First-principles data

| crystal | symmetry | theory | DOS at the Fermi level [per eV per atom] |
|---|---|---|---|
| GaSb4Te7 | P-3m1, No. 164 | r²SCAN+rVV10 | 0.27 |